First-principles data

tetragonal La2InO2 [I4/mmm], (001) in-plane biaxial strain of +0.8% by r2SCAN+SOC => calculated band gap 0.00 eV
tetragonal W4Ru3Co [I4/mmm] by r2SCAN meta-GGA => calculated band gap 0.00 eV
hexagonal ordered Cs0.5K0.5BaSb [P-6m2] by HSE06 hybrid DFT => calculated band gap 0.95 eV
rhombohedral ordered K0.5Na0.5SrCl3 [R3], (10-10) in-plane biaxial strain of -2.4% by HSE06 hybrid DFT => calculated band gap 6.64 eV
tetragonal Ca3AlO4F [I4/mcm] by HSE06 hybrid DFT => calculated band gap 6.40 eV
triclinic CaC2 [P-1] by HSE06@PBE => calculated band gap 2.64 eV
rhombohedral Al7PAs2Sb4 [R3m], using the Ga7PAs2Sb4 cell parameters by MS1 => calculated band gap 0.98 eV
monoclinic C16H10HgN4S4 [C2] by rVV10 => calculated band gap 2.11 eV